crystal & system & functional & remark & ¹⁷O quadrupole coupling C_Q (eQV_zz/h) [MHz] \\
\hline
indium gallium oxide (amorphous, 1 In per 1 Ga) & O atom (bonded to 1 In and 2 Ga; 2.87 Å from the defect) at an O vacancy (charge +2; the missing O was bonded to 1 In and 2 Ga; nearest metals Ga at 1.7 Å, Ga at 1.8 Å, In at 2.1 Å, Ga at 2.9 Å and Ga at 3.2 Å) & LAK on r²SCAN geometries & such values missed their lab check; a learned potential made the glass; includes a lasting rearrangement of the glass & 3.86 \\
amorphous multicomponent oxide with In, Ga and Zn cations in a mole ratio of 1:4:1 & O atom (bonded to 1 In and 2 Ga; 3.45 Å from the defect) at an O vacancy holding one H (charge +1; as H on metal; the missing O was bonded to 1 In, 2 Ga and 1 Zn; nearest metals Ga at 1.8 Å, Zn at 2.1 Å, Ga at 2.3 Å, In at 2.4 Å and Ga at 3.5 Å) & LAK on r²SCAN geometries & such values missed their lab check; a learned potential made the glass & 4.86 \\